DFT results

At the AM05 level, Fe3GaAl2 [P4/mmm] (remark: doubtful: the cell isn't fully relaxed) shows a net magnetization of 0.2 μB/atom.
At the MVS level, La₄O₄TeS [Cmmm, No. 65] shows a directionally averaged hole effective mass (harmonic mean) of 0.724 m0.
In the lab, unstrained WP (B31, Pnma) shows a band gap of 0 eV (a metal, no gap). At the r²SCAN-L level, MnP-type WP [Pnma, No. 62] ((010) plane strained biaxially by +1%) shows a calculated band-gap energy of 0.0 eV.
According to HISS, Zr₂PdBi₃ [P4̄m2, No. 115] has an average volume per atom of 24 Å^3/atom.
According to r2SCAN, Na₃H₂F [P3̄m1, No. 164] has an average volume per atom of 13 Å^3/atom.
At the PBEsol level, HfNb₂VN₄ [P3m1, No. 156] shows a heat of formation of -1.4 eV atom⁻¹.
At the r2SCAN level, IrNi₂InC [P4/mmm, No. 123] shows a lattice constant a of 3.932 Å, a unit-cell parameter c of 4.004 Å, a calculated density of 11.71 g/cm3, an average nearest-neighbor distance of 2.136 Å and a mean bond length at the C site for 6-fold coordination of 1.978 Å.
According to rVV10, SrOBr [C2/m] (at 1.5 GPa) has a lowest Γ-point phonon frequency excluding acoustic modes (imaginary reported as negative) of 64.43 cm^-1.